Calculated properties

Crystal & Symmetry & System & Method & Result \\
\hline
triclinic K₂Bi₂O₅ & P1 & - & r²SCAN & direction-averaged optical dielectric constant 3.588; n∞ (orientational average) 1.894 \\
orthorhombic BaMnNiAs₂ & F222 & - & vdW-DF-cx & net magnetic moment μ 0.57 μ_B/atom \\
Cs2KRbAu2P2 & Pm & at 8 GPa & SevenNet-l3i5 (machine-learned potential) & mean atomic volume 26.2 Å³/atom \\
ScPtPd2 & P4/mmm & at 5 GPa & r²SCAN & (V − V0)/V0 -2.599 % \\
cubic BaSrZn & F4̄3m & - & PET-MAD-S 1.6 (machine-learned potential) & formation enthalpy -0.02 eV/atom \\
dhcp gold & - & initialized in the P63/mmc phase & DFT-LDA & D(E) averaged from about 0.2 eV below to about 0.2 eV above EF 0.287 states/eV per atom \\
HfTa2 & P-6m2 & - & r²SCAN & mean atomic volume 19.3 Å³/atom \\
tetragonal MgGa₂Si₂ & I4/mmm & - & r²SCAN & mean atomic volume 18.6 Å³/atom \\
triclinic BaB₂ZrS₃O₃ & P1 & - & HSE & calculated direct gap Eg,dir 3.509 eV \\
cubic MgYNiCu & F4̄3m & same cell size and shape as MgScNiCu & r²SCAN & net magnetic moment μ 0.00 μ_B/atom \\
trigonal PtAu & P3̄m1 & - & r2SCAN+SOC & D(E) averaged from about 0.2 eV below to about 0.2 eV above EF 0.774 states/eV per atom; average Fermi velocity 4.668 10⁵ m/s \\
In4AlP4As & Imm2 & +3% biaxial strain in the (010) plane, other dimensions held & r2SCAN+D3(BJ) & calculated direct gap Eg,dir 0.881 eV \\